gas-phase reaction Sr(EtCp)2 → Sr(EtCp) + EtCp / a collision-limit estimate on ωB97M-V//PBE0-D3(BJ) (remark: not checked against measurements) / log10 of the upper limit to the high-pressure-limit rate constant (s⁻¹) at 200 °C -21.8 / log10 of the upper limit to the high-pressure-limit rate constant (s⁻¹) at 300 °C -14.5 / log10 of the upper limit to the high-pressure-limit rate constant (s⁻¹) at 400 °C -9.3